DFT results

r²SCAN with independent particles and HSE06's gap gives SiO2 in C2/m (gap: HSE06, wavelength: 589, thickness: 500) a spread of the onset of absorption between polarisations of 0.42 eV, an absorption coefficient at 589 nm of 0.00 per μm, a limiting solar efficiency of a film 500 nm thick of 0.0 %, an electronic permittivity by independent particles of 2.40 and a Abbe number of 102.8. Experiment gives SiO2 (amorphous) an electronic permittivity of 2.15 (high-frequency dielectric constant).

r²SCAN predicts that Re4Al7Ge in P4mm has a bulk modulus of 192 GPa.

r²SCAN predicts that a (110) slab of ScNb5C6 in P4/mmm has a work function of 3.7 eV.

r²SCAN predicts that Ba2Sc2O5 in Pbam has a density of 5.24 g/cm³, an energy above competing phases of 18 meV/atom and a cohesive energy of 6.35 eV/atom.

AMSET without the carriers' screening of phonons (r²SCAN's bands fitted to HSE06's, with spin-orbit coupling) gives Ge2SeS in Pmc21 (temperature: 900, bands: hse06, carriers: electrons, doping: 19) a Seebeck coefficient with 10¹⁹ electrons per cm³ at 900 K by AMSET of -498 μV/K, a peak power factor with electrons at 900 K by AMSET of 30.6 μW/(cm K²), a peak power factor with electrons at 900 K by AMSET along the best axis of 37.0 μW/(cm K²), a ratio of the best axis's peak power factor with electrons at 900 K by AMSET to the worst axis's at that doping of 1.7 and a peak figure of merit with electrons at 900 K for an assumed lattice of 1.30.

r²SCAN gives NiCoO2 in P21/m a calculated least direct gap of 0.51 eV.

the bands' velocities (r²SCAN, with PBEsol's spin-orbit correction) predicts that TaMo in Imma has a plasma energy in r2SCAN, with any correction for spin-orbit coupling of 6.52 eV.

rev-vdW-DF2 predicts that PbSe in R-3m has a net moment of 0.0 μB/atom.

Eliashberg theory (on r²SCAN's linear response, with PBEsol's spin-orbit correction) gives TaReNiB2 in Imm2 (spin-orbit: if heavy) a superconducting temperature by isotropic Eliashberg theory in r2SCAN, with any correction for spin-orbit coupling of 0.0 K, a superconducting temperature by anisotropic Eliashberg theory in r2SCAN, with any correction for spin-orbit coupling of 0.0 K, an electron-phonon coupling λ in r2SCAN, with any correction for spin-orbit coupling of 0.15, a logarithmic mean energy of the phonons that couple in r2SCAN, with any correction for spin-orbit coupling of 24.1 meV, a Sommerfeld coefficient γ in r2SCAN, with any correction for spin-orbit coupling of 1.66 mJ/(mol K²) and a product of λ and the phonons' mean square energy in r2SCAN, with any correction for spin-orbit coupling of 197 meV².

r²SCAN gives Sn2GeTe3 in P31 a volume of 32 Å³/atom.

HSE06 with spin-orbit coupling where it matters gives HfSe2S in P21/m (carriers: both) a mean electron mass of 0.28 m_e.

r²SCAN+rVV10 predicts that Cs12Cd13Te22 in P2 has a volume of 40 Å³/atom.

r²SCAN+rVV10 gives PbSi2O6 in P42/mnm a calculated least direct gap of 2.02 eV.

r²SCAN predicts that the (11-20) surface of AlRe3O12 in R3c has an ionization energy of 8.6 eV.

HSE gives BaLaBiTe in P4/mmm (temperature: 300) a lattice thermal conductivity along c at 300 K by the Boltzmann equation in HSE06 of 4.22 W/(m K).

a thermal average over PBEsol's bands (fitted to HSE06's) predicts that WSe2 in R3m (carriers: holes) has a holes' conductivity mass on HSE06's bands of 0.688 mₑ.

r²SCAN gives Li2Mn(CO3)F2 in Pbam a volume of 10 Å³/atom.

Boltzmann equation in PET-MAD, on a structure that the potential relaxed and DFT didn't predicts that CdIn2SnP4 in I-4 (temperature: 300) has a share of the lattice thermal conductivity that is tunnelling between modes at 300 K by the Boltzmann equation in a learned potential of 0.43 %, a share of the heat-carrying phonons' scattering that is by four-phonon collisions at 300 K by the Boltzmann equation in a learned potential of 17.5 %, a free path beyond which half of the heat is carried at 300 K by the Boltzmann equation in a learned potential of 448.4 nm, a lattice thermal conductivity along a at 300 K by the Boltzmann equation in a learned potential of 26.64 W/(m K), a lattice thermal conductivity along b at 300 K by the Boltzmann equation in a learned potential of 26.64 W/(m K) and a lattice thermal conductivity along c at 300 K by the Boltzmann equation in a learned potential of 25.14 W/(m K).

BSE on r²SCAN gives (NO)(PF6) in R3 a linear dichroism of the N K edge of 25.88 Mb and a depth of the N K edge's first peak under the conduction band by the Bethe-Salpeter equation of 9.3 eV.

r²SCAN predicts that Ca3Sc4O8 in C2/m has a contrast of the reflectance between polarisations at 633 nm of 34 points, a mean ε2 of the transitions between bands from 800 to 2500 nm of 8.8, a mean absorption of a small sphere in water from 700 to 1350 nm of 37.3 μm² per μm³ and a mean absorption of a small sphere in water from 400 to 700 nm of 10.6 μm² per μm³.

r²SCAN predicts that Fe2Ga3N5 in Imm2 (temperature: 300) has a share of the heat-carrying phonons' scattering that is by four-phonon collisions at 300 K by the Boltzmann equation in r2SCAN of 5.2 % and a free path beyond which half of the heat is carried at 300 K by the Boltzmann equation in r2SCAN of 245.0 nm.

r²SCAN+rVV10 predicts that TlBi3Te2 in P-3m1 has a bulk modulus of 39 GPa.

r²SCAN gives LiSr4CeCd4P7 in R3m a shear modulus of 36 GPa and a Young's modulus of 90 GPa.

r²SCAN gives Ca3GaN in Pm-3m a shear modulus of 40 GPa and a Young's modulus of 97 GPa.